TlGeIO6 [P312, No. 149] by r²SCAN → density 5.93 g cm⁻³, formation energy with respect to competing phases 55 meV atom⁻¹, E_coh 3.58 eV/atom
Al6UTh [P-6m2, No. 187] by PBE → density 6.43 g cm⁻³, formation energy with respect to competing phases 29 meV atom⁻¹, E_coh 4.39 eV/atom, electronic density of states at the Fermi level N(E_F) 1.33 per eV per atom
YbGa5 [I4/mmm] by r2SCAN+rVV10 → density 7.59 g cm⁻³, formation energy with respect to competing phases 2 meV atom⁻¹, E_coh 3.27 eV/atom, electronic density of states at the Fermi level N(E_F) 0.28 per eV per atom
Hf2NiS6 [P-3m1, No. 164] by r2SCAN+rVV10 → density 5.53 g cm⁻³, formation energy with respect to competing phases 86 meV atom⁻¹, E_coh 5.35 eV/atom
hexagonal Pd2Ge [P-62m] by r²SCAN → density 10.50 g cm⁻³, formation energy with respect to competing phases -77 meV atom⁻¹, E_coh 4.55 eV/atom, electronic density of states at the Fermi level N(E_F) 0.21 per eV per atom [experiment: density = 10.69 g/cm³ (Fe2P type, X-ray density)]
Al6CaCsGe2 [P4/mmm, No. 123] by PBE → density 3.25 g cm⁻³, formation energy with respect to competing phases 21 meV atom⁻¹, E_coh 3.25 eV/atom, electronic density of states at the Fermi level N(E_F) 0.21 per eV per atom
ZrGeSi2 [Cmcm, No. 63] by r²SCAN → density 4.94 g cm⁻³, formation energy with respect to competing phases 168 meV atom⁻¹, E_coh 5.05 eV/atom, electronic density of states at the Fermi level N(E_F) 0.24 per eV per atom
AuRbS [Cmcm, No. 63] by r2SCAN+rVV10 → density 6.04 g cm⁻³, formation energy with respect to competing phases -29 meV atom⁻¹, E_coh 3.43 eV/atom